We ran PBEsol ΔSCF on r²SCAN+rVV10 geometries on a Ru atom (bonded to 4 O) of intact adsorbed RuO4 on H_fcc/Ru(0001) at θ_H = 1 (coverage 0.99 per nm²) (remark: its lab check passed, but had no case like this; at best metastable, as a reacted form is lower; less sure for a transition metal in a compound) and found that its core-level Ru 3d5/2 binding energy (from the Fermi level, calibrated to one measured line) is 283.11 eV and its core-level Ru 3d5/2 binding-energy shift (relative to the substrate's own line) is 3.12 eV.

When a surface Ru atom (bonded to H, 6 Al and 4 Ru, and to Si of the adsorbate; 0.1 Å above the adsorbate-free surface's top heavy atom; one of 2 alike) beside reacted SiH3 (split into SiH (on Ru) and 2 × H (on Ru)) on bare RuAl(110) (coverage 1.00 per nm²) is calculated with PBEsol ΔSCF on r²SCAN+rVV10 geometries (remark: its lab check passed, but had no case like this; its calibration, in a metal, may not carry over; other products may be lower), the core-level Ru 3d5/2 binding energy (from the Fermi level, calibrated to one measured line) is 279.02 eV.

When a Ru atom (bonded to 4 O, and to Cu of the surface) of intact adsorbed RuO4 on bare Cu(111) surface (coverage 1.14 per nm²) is calculated with RPBE ΔSCF on r²SCAN+rVV10 geometries (remark: its lab check passed, but had no case like this; its calibration, in a metal, may not carry over; less sure for a transition metal in a compound), the core-level Ru 3d5/2 binding energy (from the Fermi level, calibrated to one measured line) is 281.43 eV.

We ran r²SCAN ΔSCF on r²SCAN+rVV10 geometries on a Ru atom (bonded to 4 O, and to 2 O of the surface) of intact adsorbed RuO4 on bare non-crystalline InGaZnO4 (coverage 0.86 per nm²) (remark: its lab check passed, but had no case like this; one small patch, and a learned potential made the glass; its calibration, in a metal, may not carry over; less sure, as electrons probably drifted into a level that the hole pulls down; functionals disagree widely; less sure for a transition metal in a compound) and found that its core-level Ru 3d5/2 binding energy (from the vacuum level of the adsorbate-free surface, calibrated to one measured line) is 292.99 eV.

When a Ru atom (in C8H10O2Ru; bonded to 6 C, and to 2 Mo of the surface) of reacted tricarbonyl(2,3-dimethylbutadiene)ruthenium (split into C8H10O2Ru (on Mo) and CO (on Mo)) on bare Mo(110) surface (coverage 0.89 per nm²) is calculated with r²SCAN ΔSCF on r²SCAN+rVV10 geometries (remark: its lab check passed, but had no case like this; its calibration, in a metal, may not carry over; other products may be lower; less sure for a transition metal in a compound), the core-level Ru 3d5/2 binding energy (from the Fermi level, calibrated to one measured line) is 280.41 eV.

We ran PBEsol ΔSCF on r²SCAN+rVV10 geometries on a Ru atom (bonded to 4 O) of intact adsorbed RuO4 on TiN(111), with a full layer of O in the places of the next N, and H on one O in three (coverage 1.08 per nm²) (remark: its lab check passed, but had no case like this; an idealized termination; partly dissociated, with a bond stretched by over 18%; its calibration, in a metal, may not carry over; a bond of the surface opens; less sure for a transition metal in a compound) and found that its core-level Ru 3d5/2 binding energy (from the Fermi level, calibrated to one measured line) is 281.45 eV.

We ran PBEsol ΔSCF on r²SCAN+rVV10 geometries on a Ru atom (in O4Ru; bonded to 4 O) of reacted RuO4 (turned into CH3O4Ru (with CH3 from the slab, on Si)) on amorphous SiO2 with 2.1 OSiMe3 and 2.1 OH per nm² (coverage 0.69 per nm²) (remark: its lab check passed, but had no case like this; one small patch, and a learned potential made the glass; the surface is metastable, as it has a lower form; its calibration, in a metal, may not carry over; other products may be lower; less sure, as electrons probably drifted into a level that the hole pulls down; functionals disagree widely; less sure for a transition metal in a compound) and found that its core-level Ru 3d5/2 binding energy (from the vacuum level of the adsorbate-free surface, calibrated to one measured line) is 289.97 eV.

We ran HSE06 ΔSCF on r²SCAN+rVV10 geometries on a Ru atom (bonded to 4 O) of gaseous ruthenium tetroxide (RuO4) (isolated molecule) (remark: its lab check passed, but lacked some of these elements; its calibration, in a metal, may not carry over; functionals disagree widely; less sure for a transition metal in a compound) and found that its core-level Ru 3d5/2 binding energy (from the vacuum level, calibrated to one measured line) is 296.21 eV.